DFT results

α-Ga2O3:H (R-3c) with H_O on 2.08% of O sites, 1.3×10²¹ cm⁻³, periodic array of neutral dopants, at the undoped r2SCAN lattice, no spin-orbit coupling by LAK on r2SCAN geometries (remark: the same calculation in HSE06 missed its lab check) => optical effective mass (undoped host with as many electrons in rigid bands) 0.438 m_e, unscreened plasma energy (undoped host with as many electrons in rigid bands) 2.02 eV
zinc blende GaN with Cr on 8.33% of the cation sites, stress-free, one quasi-random Ga44Cr4N48 cell by r2SCAN (remark: not checked against measurements) => energy relative to the wurtzite phase 3.1 meV per formula unit
β-Si3N4(10-10) with 4.5 NH2 and 4.5 NH per nm², band of the antisymmetric N-C stretch of CH3 bonded to N (3 modes per cell) at the reacting site after the step N-H* + Hf(NMe2)4 → N-Hf(NMe2)3* + HNMe2, 1.3 nm² cell by rev-vdW-DF2 (remark: not checked against measurements; the product may have lower forms) => infrared intensity (per cell, field normal to the surface) 18 km/mol
a-GaZnO (Ga:Zn = 2:1), O atom (bonded to 2 Ga and 1 Zn; 3.63 Å from the defect) at interstitial H (charge -1; as H on metal; nearest metals Ga at 1.7 Å, Zn at 1.8 Å, Ga at 2.2 Å, Zn at 3.0 Å and Ga at 3.1 Å) by HSE06 on r2SCAN geometries (remark: such values missed their lab check; a learned potential made the glass; usually not the lowest form at this charge; the sign means little, as η is near 1) => quadrupole coupling C_Q of ¹⁷O -4.75 MHz